| formula | symmetry | system | method | remark | binding energy (positive if they attract) (Fermi level at the valence band's top) [eV] | binding energy (positive if they attract) (Fermi level at mid-gap) [eV] | binding energy (positive if they attract) (Fermi level at the conduction band's bottom) [eV] | binding energy (positive if they attract) (between neutral defects) [eV] |
|---|---|---|---|---|---|---|---|---|
| InGaZnO4 | P2/m | F on O's site next to interstitial F, an ordered alloy | HSE | F_i can rearrange into a lower defect | 0.08 | 0.88 | 0.88 | 2.96 |